Compound	Case	Method	S at carrier concentration 1e+18 cm⁻³ and T = 900 K [μV/K]	S at carrier concentration 1e+19 cm⁻³ and T = 900 K [μV/K]	S at carrier concentration 1e+20 cm⁻³ and T = 900 K [μV/K]
xenotime-type DyAsO4	electron transport	DFT-HSE06	-534	-337	-156